Computed values

| formula | space group | case | method | D(E) averaged from about 0.4 eV below to about 0.4 eV above E$_F$ [states/eV per atom] |
|---|---|---|---|---|
| Au$_2$InGa$_2$ | P6$_3$/mmc | neutral missing Au atom ($\mathrm{v_{Au}}$), 30-atom simulation cell | DFT (PBEsol) | 0.366 |